* a layer of atomic F on the Mo(110) surface, 10.7 F atoms/nm²: r²SCAN+rVV10 on rescaled rev-vdW-DF2 geometries (remark: the same calculation in rev-vdW-DF2 missed its lab check on pure metals) per-F average adsorption energy relative to gaseous HF minus one-half gaseous H$_2$, negative if exothermic -1.53 eV